When KAgF6 in R-3m (at 6 GPa) is calculated with r2SCAN meta-GGA, the mean atomic volume is 13 Å³/atom.
We ran DFT (PBEsol) on Al6CuNi5 in No. 71 and found that its ΔH_f is -0.5 eV per atom.
When TiAs in P-6m2 (-1% biaxial strain in the (0001) plane) is calculated with DFT-LDA (remark: without LO-TO splitting), the top zone-centre optical mode is 296 1/cm.
When RaInO6I in P312 is calculated with PET-MAD-S 1.6 (machine-learned potential), the G_VRH is 39.07 GPa, the VRH-averaged elastic modulus E is 101.0 GPa, the C11 is 171.6 GPa, the C12 is 86.50 GPa, the C13 is 48.13 GPa and the C33 is 86.97 GPa.
When CsBeBrCl2 in No. 9 (uniaxial strain ε = +1.2% along [100]) is calculated with PET-OMat-S (machine-learned potential), the total energy per atom referenced to zero strain is 0.233 meV atom⁻¹ and the uniaxial stress (tension positive) is 0.170 GPa.
We ran DFT (PBEsol) on Ga4AsSb3 in No. 156 (in the In4AsSb3 lattice) and found that its lowest optical-branch frequency at the BZ center (negative for an imaginary mode) is 38.09 1/cm.
When Y2Cu2Te3S in Cm is calculated with PET-MAD-S 1.6 (machine-learned potential), the ΔH_f is -1.2 eV per atom.
When Rb2In4IClBr4 in No. 65 is calculated with DFT-LDA, the orientationally averaged effective hole mass (harmonic average) is 0.376 m₀ and the highest zone-center phonon frequency of the computed cell is 154.4 1/cm.
We ran DFT (PBEsol) on V6MoRh in No. 65 and found that its Debye characteristic temperature from elastic data is 448.2 K.
When β-NaFeO2-type zinc germanium nitride is calculated with DFT (PBEsol), the static dielectric constant is 11.
When YCrF6 in R-3 (-4.5% biaxial strain in the (0001) plane) is calculated with r2SCAN meta-GGA, the highest spin moment of any atom is 2.550 μB, the total energy per atom referenced to zero strain is -3.491 meV atom⁻¹ and the mean in-plane normal stress in the tension-positive convention is 0.121 GPa.
When ZrAuGe2 in No. 129 is calculated with DFT (PBEsol), the mean atomic volume is 18 Å³/atom.
We ran DFT (PBEsol) on RbRhS2 in No. 166 and found that its bulk modulus B_0 is 71 GPa.
We ran TPSSh on MgTiRhAl in No. 216 and found that its calculated E_g (direct) is 1.804 eV.
We ran HSE06 hybrid DFT on HfNb4Mo in Amm2 and found that its calculated VBM–CBM gap is 0.0 eV.
We ran DFT-LDA on LiAgAl2S4 in No. 82 (in the LiAgAl2Se4 lattice) and found that its calculated E_g (direct) is 2.234 eV.
We ran r2SCAN meta-GGA on Cu2GeO2 in No. 15 and found that its ΔH_f is -0.7 eV per atom.
We ran r2SCAN+rVV10 on MnCoNiMg in F-43m and found that its ΔH_f is -0.1 eV per atom.
We ran DFT-LDA on Cu3InGa2Te6 in No. 8 and found that its calculated VBM–CBM gap is 0.0 eV.
We ran WC on MoHf2C3 in No. 156 and found that its mean atomic volume is 15 Å³/atom.
We ran r2SCAN+rVV10 on HfPt2Se5Te in No. 156 ((0001) in-plane biaxial strain of -2.4%, no out-of-plane cell relaxation) and found that its calculated VBM–CBM gap is 0.0 eV.
We ran r2SCAN meta-GGA on Cd2Mn5Te7 in R3m (remark: not the ground state) and found that its ΔH_f is -0.6 eV per atom.
We ran SCAN on BaGa3Si in No. 107 and found that its mean atomic volume is 22 Å³/atom.
When GaAl4N5 in No. 82 is calculated with r2SCAN meta-GGA, the density is 3.876 g/cm^3, the mean nearest-neighbour distance is 1.896 Å, the lattice parameter along the a axis is 6.948 Å, the cell parameter along the c axis is 4.396 Å and the N-site bond length averaged over the 4 nearest neighbours is 1.903 Å.
When MgGa2GeN4 in No. 121 is calculated with DFT-LDA, the calculated E_g (direct) is 2.343 eV.
We ran AM05 on Sc2Te3 in R-3c and found that its calculated E_g (direct) is 0.372 eV.
We ran PET-MAD-S 1.6 (machine-learned potential) on K4Pb2BiSb3 in No. 8 and found that its G_VRH is 6.25 GPa, its VRH-averaged elastic modulus E is 16.11 GPa, its highest zone-center phonon frequency of the computed cell is 143.8 1/cm, its mixing enthalpy with respect to Ibam K2PbSb2 and Ibam K2PbBi2 is 0.857 meV atom⁻¹, its Poisson's ratio (Voigt–Reuss–Hill average) is 0.288 and its speed of sound (longitudinal, polycrystalline) is 2.184 km/s.
We ran HSE06 hybrid DFT on Pd2Au in No. 15 (remark: doubtful: it includes the strain energy of another functional's geometry) and found that its energy relative to the I4/mmm phase is 27.04 meV atom⁻¹.
When GaBNP in No. 156 (-1.5% (10-10) biaxial strain) is calculated with DFT (PBEsol), the mean atomic volume is 11 Å³/atom.
We ran PBEsol+DMFT on Co3NiRu4 in No. 229 and found that its largest screened d-shell local moment in the paramagnetic phase is 1.250 μB, its max. instantaneous d moment is 1.783 μB and its quasiparticle mass enhancement is 2.924.
We ran PET-OMAD-S (machine-learned potential) on In2GaAlP3Sb in No. 8 and found that its lowest optical-branch frequency at the BZ center (negative for an imaginary mode) is 51.06 1/cm.
We ran PET-OMat-S (machine-learned potential) on Al5PAs3Sb in R3m and found that its mean atomic volume is 24 Å³/atom.